With HSE06 ΔSCF on r²SCAN geometries, we obtain for an O atom (neighbours Zn at 1.96 Å (which has 4 O), Zn at 1.98 Å (4 O), In at 2.25 Å (5 O), In at 2.29 Å (6 O); 2.46 Å from the defect) at interstitial H (charge -1; as H on metal; nearest metals Zn at 1.6 Å, In at 2.1 Å, Ga at 2.7 Å, Zn at 2.8 Å and In at 3.2 Å) in In-Ga-Zn oxide (amorphous, 2:1:1 metal atomic ratio) (remark: not checked against measurements; a learned potential made the glass; usually not the lowest form at this charge; without the cell's charged background, about 0.2 eV higher per unit of positive charge) an O 1s core-level shift (CLS) from the mean O binding energy in the pristine film of -0.36 eV.
With ωB97X-D3(BJ), we obtain for gaseous TiF(OH)3 (name: fluorotrihydroxotitanium) a stockholder (Hirshfeld) charge on Ti of 0.72 e, a stockholder (Hirshfeld) charge on F of -0.26 e and a Hirshfeld group charge of each hydroxido ligand of -0.16 e.
With scalar-relativistic PBE0, we obtain for a two-atom system of uncharged Be and Ar in free space (lowest-lying state found, measured from the free-atom dissociation limit) (remark: not checked against measurements) an interatomic potential at 0.3 Å of 808.4 eV, an interatomic potential at 0.35 Å of 567.5 eV, an interatomic potential at 0.4 Å of 408.8 eV, an interatomic potential at 0.45 Å of 302.6 eV, an interatomic potential at 0.5 Å of 230.5 eV and an interatomic potential at 0.6 Å of 145.2 eV.
With r²SCAN+rVV10, we obtain for a free-standing (011) film of 8 cation layers cut from polar orthorhombic (Pca21) ZrO2 (polar axis c, at -3% biaxial strain, bare, faces named by its polarization as cut) (remark: not checked against measurements; the film left that phase as it relaxed, and what it became depends on the search) a cation sublattice layer spacing L1–L2 (L1 at the positive face of the polarization P) of 1.241 angstrom, a cation sublattice layer spacing L2–L3 (L1 at the positive face of the polarization P) of 2.483 angstrom, a cation sublattice layer spacing L3–L4 (L1 at the positive face of the polarization P) of 1.397 angstrom, a cation sublattice layer spacing L4–L5 (L1 at the positive face of the polarization P) of 2.370 angstrom, a cation sublattice layer spacing L5–L6 (L1 at the positive face of the polarization P) of 1.395 angstrom and a cation sublattice layer spacing L6–L7 (L1 at the positive face of the polarization P) of 2.482 angstrom.